a-InGaZnO (In:Ga:Zn = 4:1:1), O atom (bonded to 3 In; 3.09 Å from the defect) at an O vacancy holding two H (charge 0; as two H on metals; the missing O was bonded to 3 In and 1 Zn; nearest metals In at 2.1 Å, In at 2.1 Å, In at 2.1 Å, In at 3.3 Å and In at 3.8 Å) by r2SCAN meta-GGA (remark: such values missed their lab check; a learned potential made the glass; includes a lasting rearrangement of the glass) => ¹⁷O NMR quadrupolar coupling parameter C_Q 2.66 MHz, EFG tensor asymmetry 0.70
ruthenium monoaluminide (RuAl) in Pm-3m, vacancy-mediated migration of tin, occupying the Ru lattice site, associated with a missing Ru atom by r2SCAN meta-GGA (remark: not checked against measurements; an upper bound; activation energies built on it missed their lab check) => migration energy for three-dimensional diffusion 2.44 eV, highest saddle-point energy for solute jumps, relative to the most stable solute–vacancy pair 2.32 eV
an isolated pair of neutral Fe and Pt atoms, lowest electronic state found, spin-unrestricted by scalar-relativistic r²SCAN => N↑ − N↓ at 1.4 Å separation 4, N↑ − N↓ at 1.5 Å separation 4, N↑ − N↓ at 1.6 Å separation 4, N↑ − N↓ at 1.8 Å separation 4, N↑ − N↓ at 2 Å separation 4
cubic yttrium sesquioxide in Ia-3, F_O, charge -1, atom: F with 4 Y at 2.30 to 2.40 Å and 5 O at 2.56 to 2.63 Å, part of the defect by PBEsol ΔSCF on r²SCAN geometries (remark: such values missed their lab check, which had only other elements) => F 1s core-level binding energy shift relative to substitutional F on the O site in charge state +1 -1.71 eV
F-terminated α-Al2O3(0001) (15.3 F/nm²), reaction Al(hfac)2* + F* + Hhfac(g) → Al(hfac)3* + HF(g) at a top Al atom (originally bonded to 3 O and 3 F), cell area 1.37 nm² by RPBE//r²SCAN+rVV10 (remark: not checked against measurements) => energy of reaction for ligand uptake 0.37 eV
pristine ruthenium (0001) substrate, N atom (bonded to 2 C and Ta; one of 2 alike) of intact adsorbed Ta(NMe2)5, coverage 0.99 × 10¹⁴ cm⁻² by r²SCAN on r²SCAN+rVV10 geometries (remark: at best metastable, as a reacted form is lower; the hole is probably overscreened in this small cell; a charge-transfer final state, so the main line may lie higher) => final-state partial charge on N from Bader analysis, including the charge of the core hole -1.17 e, ΔN_Bader of the adsorbate (core-hole state minus ground state, overestimates charge transfer) 0.83
bare Ir(111), Cl atom (bonded to Mo, and to Ir of the surface; Cl-Mo 2.82 Å, Cl-surface Ir 2.36 Å) of intact adsorbed MoOCl4, coverage 0.98 per nm² by r²SCAN ΔSCF on r²SCAN+rVV10 geometries (remark: its lab check passed, but had no case like this; partly dissociated, with a bond stretched by over 18%; at best metastable, as a reacted form is lower) => BE(Cl 2p3/2) relative to the Fermi edge with single-line experimental calibration 197.54 eV
SiMe3Cl adsorbed on a free monolayer of WSe2, adsorbed without dissociation, 0.66/nm² by r²SCAN+rVV10 => min. nonbonded d(Cl···Se), Cl in adsorbate, Se in surface 3.75 Å